Simulation summary

[HSE06] K₃Mg₂VF₉ (P-3m1): calculated band gap = 4.09 eV